DFT results

We ran r2SCAN on a ruthenium adatom on the (0001) face of hcp ruthenium (ideal cut) (remark: not checked against measurements; uses lower magnetic states in which it wasn't relaxed) and found that its formation energy (against the bulk) is 1.32 eV.
We ran r2SCAN on SnHgCa (#186) (r2SCAN structure) and found that its product ρλ of resistivity and mean free path (constant mean free path, along a) is 81.8 ×10⁻¹⁶ Ω m², its product ρλ of resistivity and mean free path (constant mean free path, along c) is 175 ×10⁻¹⁶ Ω m² and its product ρλ of resistivity and mean free path (constant mean free path, from the conductivity's mean over directions) is 99.4 ×10⁻¹⁶ Ω m².
When a Zn atom (bonded to 4 O at 1.96 to 2.03 Å) (the lower in coupling of 2 such) in a-In-Zn-O (cation ratio In:Zn = 1:3) (defect-free, quenched sample 4) is calculated with LAK on r²SCAN geometries (remark: such values missed their lab check; a learned potential made the glass), the quadrupole coupling C_Q of ⁶⁷Zn is 9.3 MHz.
When 4-layer MoS2 with AbA BaB AbA BaB stacking (sites lettered from the bottom, anions in capitals) is calculated with optB86b-vdW (remark: not checked against measurements), the spacing between the facing atomic planes of layers 1 and 2 (from the bottom) is 3.058 Å, the spacing between the facing atomic planes of layers 2 and 3 (from the bottom) is 3.058 Å and the spacing between the facing atomic planes of layers 3 and 4 (from the bottom) is 3.058 Å.
When the gas-phase reaction HfCp(OH)3 → HfCp(OH)2 + OH is calculated with a collision-limit estimate on PBE0-D3(BJ) (remark: not checked against measurements), the log10 of an upper bound on the high-pressure rate constant in s⁻¹ (200 °C) is -37.6, the log10 of an upper bound on the high-pressure rate constant in s⁻¹ (300 °C) is -28.1 and the log10 of an upper bound on the high-pressure rate constant in s⁻¹ (400 °C) is -21.4.
When the reaction [C2H3O2]* + Hf(MeCp)2Me(OMe) → Me* + [C2H3O2]Hf(MeCp)2(OMe) (Hf(MeCp)2Me(OMe) = methoxo(methyl)bis(methylcyclopentadienyl)hafnium) at a full inhibitor layer of acetic acid (bound by AcOH + NH2* → C2H3O2* + NH3; 4.3 per nm²), less one molecule per cell, on a-Si3N4 with 4.3 NH2/nm² and 4.3 NH/nm² (1.16 nm² cell, gas at 10 Pa) is calculated with transition-state theory on ωB97M-V//r²SCAN+rVV10 (remark: not checked against measurements; an unconfirmed saddle; its edge-sharing tetrahedra may be unusually reactive; one patch of a glass that a learned potential made; the slab has a lower form; with estimated vibrations), the log10 of the rate constant of the reaction from the adsorbed state in s⁻¹ (250 °C) is -12.4.
We ran ωB97X-D3(BJ) on gaseous SiF3(O2CH) (name: trifluoro(formato)silane) and found that its zero-point energy is 0.933 eV, its lowest harmonic wavenumber is 76 cm-1 and its highest harmonic wavenumber is 3110 cm-1.
We ran harmonic transition-state theory on r²SCAN+rVV10//rev-vdW-DF2 on the HCOOH + Cl → HCOO + HCl reaction with all species adsorbed on Ir(111) (remark: the same calculation in rev-vdW-DF2 missed its lab check on barriers) and found that its log10 of the forward rate constant in s⁻¹ (200 °C, per site at unit coverages) is 8.5, its log10 of the forward rate constant in s⁻¹ (300 °C, per site at unit coverages) is 9.6 and its log10 of the forward rate constant in s⁻¹ (400 °C, per site at unit coverages) is 10.3.
When missing oxygen atom in a low-density amorphous InGaZnO4 network of 5.24 g/cm³ (168-atom sample no. 4) is calculated with HSE06 (relaxed in HSE06) + transition-state theory with r²SCAN prefactors (remark: a learned potential made the glass; not checked against measurements), the log10 of the defect's diffusivity in cm²/s (charge +2, at 100 °C) is -25.5, the log10 of the defect's diffusivity in cm²/s (charge +2, at 200 °C) is -20.7, the log10 of the defect's diffusivity in cm²/s (charge +2, at 300 °C) is -17.6 and the log10 of the defect's diffusivity in cm²/s (charge +2, at 400 °C) is -15.3.
When the cleavage by aqueous HF of the Ta–N bond in a TaO(OH)2-NHTaO(OH)2 cluster modeling the oxidized surface of tantalum nitride (3 further explicit waters, etchant at 1 mol/L, a path on which the metal first binds the new group) is calculated with r²SCAN-D4/SMD//B3LYP-D4 (remark: this method missed its lab check; includes the metal's uptake of water; the metal may hold too few waters; forms with a further bridge, which can be much lower, were left out), the Gibbs energy of the reactant complex relative to the separated reactants (25 °C) is -88.2 kJ/mol, the Gibbs energy of the first transition state relative to the separated reactants (Ta-F forms and H transfer, 25 °C) is 18.5 kJ/mol, the Gibbs energy of the intermediate relative to the separated reactants (with the bond whole and a new group other than water on the metal, 25 °C) is -81.1 kJ/mol, the Gibbs energy of the second transition state relative to the separated reactants (Ta-N breaks, 25 °C) is 54.5 kJ/mol and the Gibbs energy of the product complex relative to the separated reactants (25 °C) is -187.7 kJ/mol.
We ran transition-state theory on r²SCAN+rVV10 on the etch step H(g) → H (on its neighbour Ge), with none of the surface's bonds parted (the first reaction of H• near the Ge-Ge back bond of (*Ge)3GeCl) on Ge(111), with one Cl on each top Ge atom (1.25 nm² cell) (remark: this method missed its lab check on barriers; a lower path may exist; another bond may react more easily; semilocal DFT tends to lower or remove radicals' barriers; the saddle may be that of another motion) and found that its log10 of the rate of crossing the barrier in s⁻¹ (from the gas at 1 Torr, per free site, 25 °C) is 4.0, its log10 of the rate of crossing the barrier in s⁻¹ (from the gas at 1 Torr, per free site, 250 °C) is 4.5 and its log10 of the rate of crossing the barrier in s⁻¹ (from the gas at 1 Torr, per free site, 600 °C) is 4.8.
We ran transition-state theory on r²SCAN+rVV10 on the reaction O-H* + WF6 → O-WF5* + HF at a full inhibitor layer of acetic acid (bound by AcOH + OH* → C2H3O2* + H2O; 3.4 per nm²) on amorphous SiO2 with 4.1 OH per nm² (1.45 nm² cell, gas at 10 Pa) (remark: not checked against measurements; one patch of a glass that a learned potential made; the slab has a lower form; with estimated vibrations) and found that its log10 of the prefactor of the reaction from the adsorbed state in s⁻¹ (400 °C) is 10.6 and its log10 of the rate constant of the reaction from the adsorbed state in s⁻¹ (400 °C) is -2.7.